Within optB88-vdW//r²SCAN+rVV10, the reaction RuO4 → RuO3* + O* at a full inhibitor layer of 1,3-dimethylimidazol-2-ylidene (bound by IMe → C5H7N2* + ½ H2; 3.4 per nm²), less one molecule per cell, on bare TiN(100) (1.78 nm² cell) (remark: not checked against measurements; its electronic state is in doubt; other bonds change too) is found to have an energy of the adsorbed products relative to the separated reactants of -7.96 eV.